{"formula": "zinc-blende Si0.5Ge0.5", "case": "point defect V_Si, an ordered alloy, charge +1, spin 1/2, about C3v symmetry, nucleus: Ge with 4 Si at 2.40 to 2.41 Å, 4.0 Å from the atom with the most spin, mean of 3 alike", "xc": "DFT-HSE06", "remark": "sensitive to the k-mesh; the isotropic part lacks core polarization", "⁷³Ge A-tensor principal component with the smallest absolute value [MHz]": -7.04, "intermediate-magnitude principal value of the ⁷³Ge hyperfine tensor [MHz]": -7.37, "⁷³Ge principal hyperfine coupling constant (largest in magnitude) [MHz]": -13.9}
{"formula": "alpha-germanium", "case": "point defect Ge_i, at the measured lattice, charge +1, spin 1/2, about Cs symmetry, nucleus: Ge with 4 Ge at 2.43 to 2.50 Å, 3.63 Å from the atom with the most spin", "xc": "DFT-HSE06", "remark": "this charge is never the stable one; the isotropic part lacks core polarization", "⁷³Ge A-tensor principal component with the smallest absolute value [MHz]": -20.1, "intermediate-magnitude principal value of the ⁷³Ge hyperfine tensor [MHz]": -20.5, "⁷³Ge principal hyperfine coupling constant (largest in magnitude) [MHz]": -31.0}
{"formula": "rutile GeO2", "sg": "P42/mnm", "case": "F on O's site next to a vacancy of Ge, charge -2, spin 1/2, about Cs symmetry, nucleus: Ge with 6 O at 1.74 to 1.97 Å, 1.91 Å from the atom with the most spin", "xc": "DFT-HSE06", "remark": "the isotropic part lacks core polarization", "⁷³Ge A-tensor principal component with the smallest absolute value [MHz]": 9.82, "intermediate-magnitude principal value of the ⁷³Ge hyperfine tensor [MHz]": 10.1, "⁷³Ge principal hyperfine coupling constant (largest in magnitude) [MHz]": 11.0}
{"formula": "quartz (silicon(IV) oxide)", "sg": "P3221", "case": "nearest-neighbor F_O–Ge_Si pair, charge 0, spin 1/2, about C1 symmetry, nucleus: Ge with 3 O at 1.75 to 1.77 Å, part of the defect and with the most spin", "xc": "DFT-HSE06", "remark": "the isotropic part lacks core polarization", "⁷³Ge A-tensor principal component with the smallest absolute value [MHz]": -692, "intermediate-magnitude principal value of the ⁷³Ge hyperfine tensor [MHz]": -692, "⁷³Ge principal hyperfine coupling constant (largest in magnitude) [MHz]": -758}